Calculations on tricarbonyl(trimethylenemethane)ruthenium adsorbed on a full inhibitor layer of aniline (bound by aniline → C6H6N* + ½ H2; 4.0 per nm²) on Ru(0001) surface covered by a quarter monolayer of oxygen on hcp sites in a (2×2) pattern (1.76 nm² surface unit cell, gas-phase pressure of 10 Pa) with transition-state theory on optB88-vdW//r2SCAN+rVV10 (remark: not checked against measurements; with estimated vibrations) yield a common logarithm of the fraction of sites occupied by the intact molecule at equilibrium at 250 °C, disregarding reactions of -8.4. Calculations on H2O adsorbed on a full inhibitor layer of octylphosphonic acid (bound by OctPO3H2 → PC8H18O3* + ½ H2; 5.4 per nm²) on clean Cu(111) (1.48 nm² surface unit cell, gas-phase pressure of 10 Pa) with transition-state theory on r2SCAN+rVV10 (remark: this method missed its lab check on layers' densities and losses; includes a rearrangement of the surface) yield a common logarithm of the fraction of sites occupied by the intact molecule at equilibrium at 250 °C, disregarding reactions of -10.7. With transition-state theory on rev-vdW-DF2//r2SCAN+rVV10, we obtain for trimethylaluminium adsorbed on amorphous-like RuO<sub>2</sub> layer on Ru(0001) with 3.8 surface OH per nm² (modelling Ru's native oxide) (1.57 nm² surface unit cell, gas-phase pressure of 10 Pa) (remark: not checked against measurements; a lower, reacted state exists; includes a change of the surface's moments; includes a rearrangement of the surface; its electronic state is in doubt; one patch of a glass that a learned potential made) a common logarithm of the fraction of sites occupied by the intact molecule at equilibrium at 250 °C, disregarding reactions of -0.3. Calculations on RuO4 adsorbed on (101) face of α-cristobalite (SiO<sub>2</sub>) bearing 4.9 OCH<sub>3</sub> groups per square nanometer (1.63 nm² surface unit cell, gas-phase pressure of 10 Pa) with transition-state theory on ωB97M-V//r2SCAN+rVV10 (remark: not checked against measurements) yield a common logarithm of the fraction of sites occupied by the intact molecule at equilibrium at 250 °C, disregarding reactions of -7.7.